gas-phase dissociation MoCl5(NHtBu) → MoCl5 + NHtBu
functional: ωB97M-V//ωB97X-D3(BJ)
remark: not checked against measurements; the neutral has a lower form
energy required to break the bond at T = 0 K: 1.18 eV